Task: estimate the DFT (PBEsol) result for a NaCl-type MgO–ZnO superlattice with (001) orientation (alternating 2 and 2 cation planes, zero stress) (remark: not checked against measurements).
Answer: energy relative to 0.5 rock-salt MgO + 0.5 wurtzite ZnO 107.1 meV per formula unit